First-principles data

Crystal, Space group, System, Functional, Surface formation energy [J m⁻²]
CoIr8, I4/mmm, (100) facet, r2SCAN, 2.91
gamma-Ca2SiO4, Pnma, (121) surface, r2SCAN, 1.19
K3BiO3, I-43m, (210) facet, r2SCAN, 0.29
CaPt3O6, Cmmm, (021) facet, r²SCAN+rVV10, 1.41